Simulation summary

* trigonal TiSi3VC5 [P3m1]: DFT (r2SCAN) density of states within about 0.2 eV of the Fermi level 0.312 states/eV per atom
* tetragonal Ni7Ga [I4/mmm]: DFT (r2SCAN) density of states within about 0.2 eV of the Fermi level 0.965 states/eV per atom, spin polarisation near the Fermi level -58.96 %, largest spin moment on one atom 0.767 μB
* tetragonal Ba2SrTlO [P4/mmm]: BLYP density of states within about 0.2 eV of the Fermi level 0.703 states/eV per atom
* tetragonal MgY3Sn2 [P4/mmm], cell parameters taken from MgY3Ga2: r²SCAN+rVV10 density of states within about 0.2 eV of the Fermi level 0.488 states/eV per atom
* PtCoSn [C2/m], on the lattice of PtCoGa: DFT-PBEsol density of states within about 0.2 eV of the Fermi level 0.755 states/eV per atom, spin polarisation near the Fermi level -41.83 %, largest spin moment on one atom 0.675 μB
* YIrGe2 [Cmcm], at 6 GPa: HSEsol density of states within about 0.2 eV of the Fermi level 0.331 states/eV per atom
* orthorhombic Ti2Pt3 [Immm]: DFT (LDA) density of states within about 0.2 eV of the Fermi level 0.863 states/eV per atom
* FeNi5 [Pmmm], +2.25% shear strain between [001] and [010]: DFT-PBEsol density of states within about 0.2 eV of the Fermi level 1.150 states/eV per atom, spin polarisation near the Fermi level -70.44 %, largest spin moment on one atom 2.639 μB, energy relative to the unstrained cell 2.520 meV/atom, shear stress 3.433 GPa
* tetragonal VCo2Pb [I4/mmm], cell parameters taken from VCo2Ge: hybrid DFT (HSE06) density of states within about 0.2 eV of the Fermi level 0.379 states/eV per atom, spin polarisation near the Fermi level 100 %, largest spin moment on one atom 1.214 μB
* orthorhombic Pd5AuSn4 [Immm]: TM density of states within about 0.2 eV of the Fermi level 0.385 states/eV per atom
* tetragonal SnSbO4 [I-4m2], cell parameters taken from SnBiO4: LAK density of states within about 0.2 eV of the Fermi level 0.199 states/eV per atom
* tetragonal C [I4/mmm]: DFT (r2SCAN) density of states within about 0.2 eV of the Fermi level 0.374 states/eV per atom, mean Fermi velocity 8.553 10⁵ m/s
* trigonal VZrS2Se2 [P-3m1]: DFT (LDA) density of states within about 0.2 eV of the Fermi level 0.408 states/eV per atom, spin polarisation near the Fermi level 21.30 %, largest spin moment on one atom 0.814 μB
* FeSi [Pm-3m]: DFT-PBEsol (remark: doubtful: the k-mesh, or the interpolation on it, may be too coarse) density of states within about 0.2 eV of the Fermi level 0.353 states/eV per atom, mean Fermi velocity 1.659 10⁵ m/s
* tetragonal ScTiPd6 [P4/mmm], -1% biaxial strain parallel to (001): TPSS (remark: doubtful) density of states within about 0.2 eV of the Fermi level 0.502 states/eV per atom
* trigonal SrFe2Se6 [P-31m], P = 1.5 GPa: vdW-DF2 (remark: doubtful: the cells may differ in a second way, such as a distortion that only some of them made, so their differences needn't come from the stated change) density of states within about 0.2 eV of the Fermi level 0.689 states/eV per atom, spin polarisation near the Fermi level -50.70 %, largest spin moment on one atom 1.035 μB
* cubic SrWF6 [Fm-3m]: DFT (LDA) density of states within about 0.2 eV of the Fermi level 1.877 states/eV per atom
* monoclinic RuCo2Ni [Cm], under +1.5% shear between [100] and [010]: DFT-PBEsol density of states within about 0.2 eV of the Fermi level 1.466 states/eV per atom, mean Fermi velocity 2.411 10⁵ m/s, spin polarisation near the Fermi level -7.32 %, largest spin moment on one atom 1.276 μB, energy relative to the unstrained cell 0.815 meV/atom, shear stress 1.575 GPa
* tetragonal FeCo6Sb [P4/mmm]: DFT (r2SCAN) density of states within about 0.2 eV of the Fermi level 0.767 states/eV per atom, spin polarisation near the Fermi level -60.17 %, largest spin moment on one atom 2.803 μB
* monoclinic Pb2SnHgSe4 [P2/m]: DFT (LDA) density of states within about 0.2 eV of the Fermi level 0.143 states/eV per atom
* tetragonal Rh6IrPt [P4/mmm]: HSEsol density of states within about 0.2 eV of the Fermi level 0.781 states/eV per atom
* orthorhombic Si5GeC4 [Imm2]: DFT (r2SCAN) density of states within about 0.2 eV of the Fermi level 0.074 states/eV per atom
* monoclinic MnPt2Co3 [C2/m]: DFT (r2SCAN) density of states within about 0.2 eV of the Fermi level 0.695 states/eV per atom, spin polarisation near the Fermi level -54.50 %, largest spin moment on one atom 3.807 μB
* hexagonal Ti6AlPb [P-6m2]: DFT (r2SCAN) (remark: doubtful: the average over energy may be far from the value at the Fermi level itself, and can even change the other way) density of states within about 0.2 eV of the Fermi level 0.807 states/eV per atom
* tetragonal TaRu, -1.5% uniaxial strain parallel to [001]: hybrid DFT (HSE06) density of states within about 0.2 eV of the Fermi level 0.656 states/eV per atom, mean Fermi velocity 7.636 10⁵ m/s
* cubic UCo4Sn [F-43m], +0.5% uniaxial strain parallel to [111]: r²SCAN+SOC density of states within about 0.2 eV of the Fermi level 1.083 states/eV per atom
* rhombohedral PtNi2Ge4 [R-3m], -1.2% biaxial strain parallel to (0001): DFT-PBEsol density of states within about 0.2 eV of the Fermi level 0.343 states/eV per atom, energy relative to the unstrained cell 4.005 meV/atom, mean in-plane stress, positive in tension -3.438 GPa
* tetragonal TiAu4 [I4/m], +2% biaxial strain parallel to (001): DFT (LDA) (remark: doubtful: the average over energy may be far from the value at the Fermi level itself, and can even change the other way) density of states within about 0.2 eV of the Fermi level 0.519 states/eV per atom
* monoclinic Cd4HgO5 [C2/m], +2.4% biaxial strain parallel to (001): DFT-PBEsol (remark: doubtful: the average over energy may be far from the value at the Fermi level itself, and can even change the other way) density of states within about 0.2 eV of the Fermi level 0.229 states/eV per atom
* cubic Sc6MgZnO2 [Fm-3m], +1.6% biaxial strain parallel to (110): r²SCAN+D3(BJ) density of states within about 0.2 eV of the Fermi level 0.488 states/eV per atom, energy relative to the unstrained cell 6.168 meV/atom, mean in-plane stress, positive in tension 3.555 GPa
* rhombohedral TaS2 [R-3m], -3% strain along the [11-20] axis, no transverse cell relaxation: BEEF-vdW density of states within about 0.2 eV of the Fermi level 0.497 states/eV per atom, mean Fermi velocity 5.180 10⁵ m/s, energy relative to the unstrained cell 9.576 meV/atom, uniaxial stress, positive in tension -4.888 GPa
* orthorhombic In2B2As3Sb [Fmm2], P = 2 GPa: PBEsol+D3(BJ) density of states within about 0.2 eV of the Fermi level 0.081 states/eV per atom